Calculated properties

We ran GGA-PBEsol on ZrCu4Al (space group F-43m) and found that its Poisson's ratio (Voigt–Reuss–Hill average) is 0.353. When Y4RhAl (space group F-43m) is calculated with GGA-PBEsol, the Poisson's ratio (Voigt–Reuss–Hill average) is 0.292. We ran r²SCAN on Co₃IrAl₃Ga (space group Pmmm) and found that its Poisson's ratio (Voigt–Reuss–Hill average) is 0.279, its speed of sound (longitudinal, polycrystalline) is 6.142 km/s, its S-wave velocity of the polycrystalline material is 3.400 km/s and its θD from the mean sound velocity is 492.8 K. When K2AgAuS2 (space group Amm2) is calculated with MACE-MPA-0 (machine-learned potential), the Poisson's ratio (Voigt–Reuss–Hill average) is -0.334, the speed of sound (longitudinal, polycrystalline) is 2.264 km/s, the S-wave velocity of the polycrystalline material is 1.790 km/s and the θD from the mean sound velocity is 190.0 K.